First-principles data

HSE06 on r2SCAN geometries (VASP) gives S substituting for Ge at the (111) coherent twin boundary in Ge (Fd-3m) (charge q = 0, vs. the same site in the bulk crystal) (remark: not checked against measurements; a lower structure may be missing) a segregation energy in a hexagonally stacked layer 1.2 Å from the fault centre of -0.176 eV and a site energy at 2.1 Å from the fault center (cubic stacking) of -0.010 eV.

r2SCAN (VASP) gives Hf on Si's site at the intrinsic stacking fault on (111) in SiC (F-43m) (charge 0, relative to its site in the bulk) (remark: not checked against measurements) a relative energy of the site with local hexagonal stacking 0.3 Å from the fault midplane on the cation-face side of -0.205 eV, a site energy E_site in hexagonal (ABA) stacking at a distance of 2.2 Å from the central plane of the fault in the anion-face direction of -0.002 eV, a relative energy of the site with local cubic stacking 2.8 Å from the fault midplane on the cation-face side of -0.213 eV, a segregation energy E_seg (negative if favorable) in locally cubic stacking, 4.7 Å from the fault center on the anion-face side of 0.002 eV and a segregation energy E_seg (negative if favorable) in locally cubic stacking, 12.3 Å from the fault center on the anion-face side of 0.000 eV.

PBEsol on rescaled r2SCAN geometries (VASP) gives Mg substituting for Ga at the (111) coherent twin boundary in GaAs (F-43m) (rotation twin, charge state -1, relative to the same bulk site on the lower-energy side of the polar boundary) (remark: not checked against measurements; uncertain by about 0.005 eV from the potential step across the fault) a site energy E_site in hexagonal (ABA) stacking at a distance of 1.2 Å from the central plane of the fault in the anion-face direction of -0.022 eV and a relative energy of the site with local cubic stacking 2.0 Å from the fault midplane on the cation-face side of -0.013 eV.

r2SCAN (VASP) predicts that Te on Si's site at the intrinsic stacking fault on (111) in Si (Fd-3m) (charge 0, relative to its site in the bulk) (remark: not checked against measurements) has a segregation energy in a hexagonally stacked layer 0.4 Å from the fault centre of -0.165 eV, a segregation energy in a hexagonally stacked layer 2.8 Å from the fault centre of 0.047 eV, a site energy at 3.6 Å from the fault center (cubic stacking) of -0.103 eV, a site energy at 5.9 Å from the fault center (cubic stacking) of 0.046 eV and a site energy at 9.8 Å from the fault center (cubic stacking) of -0.005 eV.

PBEsol on rescaled r2SCAN geometries (VASP) gives substitutional Zr on the Al site at the (111) intrinsic stacking fault in Al (Fm-3m) (vs. its position in the bulk host) (remark: not checked against measurements; the reference site may not be converged) a segregation energy in a hexagonally stacked layer 1.2 Å from the fault centre of -0.169 eV and a site energy at 3.5 Å from the fault center (cubic stacking) of -0.072 eV.

HSE06 on r2SCAN geometries (VASP) gives substitutional C on the P site at the (111) intrinsic stacking fault in InP (F-43m) (-1 charge state, referenced to the corresponding bulk site on the energetically favored side of the polar fault) (remark: not checked against measurements; uncertain by about 0.005 eV from the potential step across the fault) a site energy E_site in hexagonal (ABA) stacking at a distance of 0.4 Å from the central plane of the fault in the anion-face direction of 0.029 eV, a relative energy of the site with local hexagonal stacking 3.0 Å from the fault midplane on the cation-face side of 0.037 eV and a segregation energy E_seg (negative if favorable) in locally cubic stacking, 3.9 Å from the fault center on the anion-face side of 0.006 eV.

PBEsol on rescaled r2SCAN geometries (VASP) predicts that Zn on Ga's site at the antiphase boundary on (110) in GaP (F-43m) (after sliding sideways from the ideal structure, charge -1, relative to its site in the bulk) (remark: not checked against measurements; the reference site may not be converged) has a segregation energy at a site with 3 phosphorus and 1 gallium neighbours, 0.9 Å from the fault centre of 0.200 eV and a site energy ΔE for 4-fold P coordination, 2.9 Å from the central plane of the planar defect of -0.062 eV.

r2SCAN (VASP) gives interstitial copper at a (110) antiphase domain boundary in GaSb (F-43m) (charge state +1, relative to its most stable bulk site) (remark: not checked against measurements) a segregation energy at a site with 3 gallium and 3 antimony neighbours, 8.7 Å from the fault centre of 0.015 eV.